Formula & System & Method & Remark & Result \\
\hline
molybdenum at a coherent Σ3 (111)[1-10] twin boundary in face-centered cubic copper & substituting for Cu, 3.01 solute atoms per nm² & PBEsol + Landauer transport & the same calculation in r2SCAN missed its lab check on pure metals' clean boundaries; the solute hardly binds there; the solute's site lies off the boundary plane; may not be converged & segregation-induced change in GB specific resistance 0.896 fΩ m²; specific resistance 0.922 fΩ m²; mean probability of electron backscattering at the interface 50.7 %; Landauer conductance per unit area 0.5497 ×10¹⁵ S/m² \\
substitutional Sb on the Se site in freestanding InSe monolayer & - & HSE06 & such sites, shapes and spins missed their lab check & net spin polarization N_↑ − N_↓ in the -1 charge state 0.0 μB; separation between the Sb atom and its closest neighbour, In, for q = -1 2.78 angstrom; atomic charge of Sb by Bader partitioning, total charge -1 -0.37 e \\
Ta-terminated rock-salt TaN(111) / CsCl-type RuAl(110) junction & listed from the bottom up, matched at 12:8 surface cells, strained by up to 2.2%, each crystal's close-packed rows turned from the last one's by 8° & PBEsol & the same calculation in r2SCAN missed its lab check; an idealized interface & W$_{ad}$ (RuAl on TaN) 5.30 J/m² \\
the aqueous equilibrium [TeOF3(OH)2]⁻ ⇌ [TeO2F3(OH)]²⁻ + H⁺ & - & ωB97M-V/SMD//B3LYP-D4 with 12 explicit outer waters & this method missed its lab check; the method's mean absolute error on like measurements is 1.6 log units & pKa value at 25 °C 6.1; standard molar Gibbs energy of reaction at 25 °C 35.0 kJ/mol \\